Computed values

* rhombohedral CaBi2O3(TeO3) in R3: r2SCAN n(Te 5p) per atom summed over filled states 1.9, normalized first moment of the occupied Te 5p projected density of states about the VBM -5.06 eV, n(O 2p) per atom summed over filled states 5.1, normalized first moment of the occupied O 2p projected density of states about the VBM -3.02 eV
* orthorhombic NaEu2Se3 in Immm: HSE06 theoretical single-spin-channel band gap 3.03 eV
* hexagonal Ca2NI in P63/mmc: HSE06 theoretical band gap Eg 3.4 eV
* MoCoAs2 in P63/mmc: r2SCAN modulus of rigidity 105 GPa, tensile modulus 261 GPa, Poisson ratio 0.25, ρ 8.52 g/cc, bulk modulus B 171 GPa, elastic anisotropy index Aᵁ 0.35
* tetragonal Li2BeI4 in I-42m: r2SCAN+rVV10 n(I 5p) per atom summed over filled states 5.4, normalized first moment of the occupied I 5p projected density of states about the VBM -1.24 eV
* tetragonal BaPd2P2 in P4/mmm: r2SCAN mean imaginary dielectric constant ε₂ due to interband transitions at wavelengths of 800 to 2500 nm 12
* cubic Mg2OsH6 in Fm-3m: r2SCAN shifted to the HSE06 gap zero-frequency electronic refractive index 2.18, clamped-ion dielectric permittivity ε(∞) 4.73, RI at 589 nm 2.23, Abbe number 34, E_onset (direct absorption, α = 1/μm) 5.27 eV, theoretical energy difference ΔE (absorption onset minus band gap) 0.61 eV
* monoclinic RbK3Au2Bi2 in Pm: r2SCAN+rVV10 Rb-site Vzz -2.08 ×10²¹ V/m², EFG asymmetry parameter η at the Rb site 0.25, magnitude of CQ(Rb) 6.71 MHz, maximum rubidium nuclear quadrupole resonance (NQR) frequency 3.39 MHz
* monoclinic C8H6CuN8 in C2/c: r2SCAN+rVV10 conduction-band effective mass along b 29 m0
* K3Ga2As2 in Immm: r2SCAN+rVV10 CIELAB lightness L* 60, a* coordinate in CIELAB color space 0.00, b* value 1, CIELAB chroma C* 1
* monoclinic NaCaMgFeSi4O12 in C2: r2SCAN+U hole eff. mass (10° from [10−1]) 2.8 m0, hole effective mass along b 3.9 m0, hole eff. mass (24° from [101]) 8.8 m0
* Cs2OsCl6 in Fm-3m: r2SCAN+rVV10 saturation magnetisation μ_0M_s 0.090 T
* cubic LaMgAuZn in F-43m: r2SCAN mean atoms-in-molecules (AIM) charge on La 1.38 e, mean atoms-in-molecules (AIM) charge on Mg 1.44 e, mean atoms-in-molecules (AIM) charge on Au -1.87 e, mean atoms-in-molecules (AIM) charge on Zn -0.95 e
* orthorhombic ScPt2Ga in Cmcm: r2SCAN modulus of rigidity 51.8 GPa, tensile modulus 140 GPa, Poisson ratio 0.35, ρ 12.7 g/cc, bulk modulus B 156 GPa, elastic anisotropy index Aᵁ 0.99
* monoclinic CaGe4O9 in C2: r2SCAN n-type DOS effective mass 0.37 m0, NC (300 K) 5.6e+18 cm^-3, CB1–CB2 separation 2.75 eV, hole effective mass mh* 8.7 m0, hole DOS effective mass 19 m0, effective density of states in the valence band at 300 K 2e+21 cm^-3
* orthorhombic PbZrO3 in Pnma: r2SCAN modulus of rigidity 70.8 GPa, tensile modulus 186 GPa, Poisson ratio 0.31, ρ 8.15 g/cc, bulk modulus B 164 GPa, elastic anisotropy index Aᵁ 0.13 [experiment: PbZrO3 (Pbam): density 8.3 g/cm³, bulk modulus 102 GPa]
* monoclinic C6H11BrO2 in P21/c: HSE06 theoretical minimum direct band gap 6.54 eV, bandgap calculated with spin–orbit coupling (SOC) 6.40 eV
* orthorhombic Pd2IrTe2 in Ibam: r2SCAN bare Drude plasma energy 3.47 eV, minimum principal-axis bare plasma energy ħω_p,min 3.22 eV, energy of the lowest plasmon mode 18.66 eV, solar absorptance αs (opaque) 45 %, luminous transmittance of a 10 nm thick film 24 %, spectral extent of optical hyperbolicity 0.00 eV
* monoclinic C12H11CdN9O3 in C2: r2SCAN+rVV10 shifted to the HSE06 gap zero-frequency electronic refractive index 1.73, clamped-ion dielectric permittivity ε(∞) 2.98, RI at 589 nm 1.77, static electronic birefringence 0.346, optical birefringence at 589 nm 0.387, Abbe number 25
* Ta2Pt in Fmmm: r2SCAN n(Ta 5d) per atom summed over filled states 4.0, EF-referenced center of mass of the occupied Ta 5d partial DOS -2.23 eV, n(Pt 5d) per atom summed over filled states 8.8, EF-referenced center of mass of the occupied Pt 5d partial DOS -4.10 eV
* tetragonal Ti6NbZn in P4/mmm: r2SCAN bulk modulus 102 GPa
* tetragonal HfCu4Zn4 in I4/mmm: r2SCAN small-sphere absorption in water over the 400–700 nm range 16 μm²/μm³, small-sphere absorption in water over the 700–1350 nm range 3.8 μm²/μm³
* monoclinic NaTl3Pa2Te6 in C2/m: r2SCAN+rVV10 average Bader volume of Na 10.2 Å^3, average Bader volume of Tl 32.4 Å^3, average Bader volume of Pa 23.9 Å^3, average Bader volume of Te 44.8 Å^3
* Fr2LiAmI6 in Fm-3m: r2SCAN+rVV10 shifted to the HSE06 gap zero-frequency electronic refractive index 2.00, clamped-ion dielectric permittivity ε(∞) 4.01, RI at 589 nm 1.89, E_onset (direct absorption, α = 1/μm) 1.66 eV, theoretical energy difference ΔE (absorption onset minus band gap) 0.09 eV, E_onset (direct absorption, α = 10/μm) 1.93 eV
* hexagonal CaMgRh in P-62m: r2SCAN imaginary part of the dielectric constant due to interband transitions at 0.5 eV 64, imaginary part of the dielectric constant due to interband transitions at 0.75 eV 55, imaginary part of the dielectric constant due to interband transitions at 1 eV 36, imaginary part of the dielectric constant due to interband transitions at 1.25 eV 37, imaginary part of the dielectric constant due to interband transitions at 1.5 eV 27, imaginary part of the dielectric constant due to interband transitions at 2 eV 14
* monoclinic Y5O4F7 in C2: r2SCAN+SOC valence-band spin splitting Δv 0.00 meV, conduction-band spin splitting 0.00 meV
* tetragonal LaYSbO2 in I4mm: r2SCAN n(Sb 5s) per atom summed over filled states 1.7, EF-referenced center of mass of the occupied Sb 5s partial DOS -8.67 eV, n(Sb 5p) per atom summed over filled states 3.8, EF-referenced center of mass of the occupied Sb 5p partial DOS -1.66 eV, n(O 2p) per atom summed over filled states 4.8, EF-referenced center of mass of the occupied O 2p partial DOS -4.20 eV
* CsNpSe2F in P21/m: r2SCAN+rVV10 mean atomic volume 32 Å^3/atom
* orthorhombic LaCu4Si2 in Cmmm: r2SCAN D(EF) 0.29 per eV per atom
* rhombohedral Ce6SbS12 in R-3, 121Sb Mössbauer spectrum: r2SCAN+rVV10 isomer shift (IS) at the Sb site relative to InSb -2.81 mm/s, eQV_zz(Sb) -0.32 mm/s, Sb-site Vzz 0.72 ×10²¹ V/m², EFG asymmetry parameter η at the Sb site 0.06
* orthorhombic Mg3ZrRh3 in Cmmm: r2SCAN mean atomic volume 18 Å^3/atom
* orthorhombic Ba2CrSe4 in Pnma: r2SCAN+rVV10 formation energy per atom -1.6 eV per atom